{"compound": "TiVO₄", "space_group": "Pmma, #51", "system": "(100) facet, 5.7 Å film", "method": "r2SCAN+D3(BJ)-ATM", "remark": "doubtful: the result may have an error that comes from the set-up or the analysis", "maximum spin magnetic moment on a single atom [μ_B]": 0.954}
{"compound": "Cu₂FeAlO₄", "space_group": "P3̄m1, #164", "system": "(101̄0) facet, 12.2 Å film", "method": "HSE", "maximum spin magnetic moment on a single atom [μ_B]": 4.152}
{"compound": "Ba₂LaRuO₆", "space_group": "P1̄, #2", "system": "substitutional Ge impurity at the O site (site 2 of 3), 1 in 18", "method": "r²SCAN", "remark": "not the ground state", "maximum spin magnetic moment on a single atom [μ_B]": 1.553}
{"compound": "Sr₂Mn₂SnO₈", "space_group": "C2/m, #12", "system": "(110) facet, 5.2 Å film", "method": "GGA-PBEsol", "remark": "doubtful: the result may have an error that comes from the set-up or the analysis", "maximum spin magnetic moment on a single atom [μ_B]": 2.263}
{"compound": "Rb₂VAs₂", "space_group": "Ibam, #72", "method": "GAM", "maximum spin magnetic moment on a single atom [μ_B]": 1.583}
{"compound": "6H-Ba₃CaRu₂O₉", "method": "r2SCAN+rVV10", "remark": "not the ground state", "maximum spin magnetic moment on a single atom [μ_B]": 1.114}
{"compound": "copper(II) sulfate", "space_group": "P2₁/m, #11", "system": "2D sheet, 2 layers", "method": "r2SCAN+D4", "remark": "not the ground state", "maximum spin magnetic moment on a single atom [μ_B]": 0.671}
{"compound": "CdVO₃", "space_group": "Pnma, #62", "system": "(100) facet, 14.3 Å film", "method": "GGA-PBEsol", "maximum spin magnetic moment on a single atom [μ_B]": 0.745}